First-principles data

Zr5MoC2N4 (P-6m2) | DFT-r2SCAN | density: 7.277 g/cm³ | mean distance to the nearest neighbour: 2.248 Å | lattice constant a: 3.167 Å | lattice constant c: 16.61 Å | mean distance from the Mo site to its 6 nearest neighbours: 2.197 Å
Cu1 Hf1 Ir1 Sc1 (F-43m) | DFT-HSE06 | density of states within about 0.2 eV of the Fermi level: 0.548 states/eV per atom | mean Fermi velocity: 4.629 10⁵ m/s | shear modulus (Hill average): 57.10 GPa | Young's modulus (Hill average): 152.8 GPa | elastic constant C11: 212.5 GPa | elastic constant C12: 129.2 GPa
TiSi (titanium monosilicide) (P4/mmm) | DFT-PBEsol | volume: 14.0 Å³/atom
Al1 Co1 Mn2 (F-43m), -1% uniaxial strain along [001] | PBEsol+DMFT | calculated band gap: 0.00 eV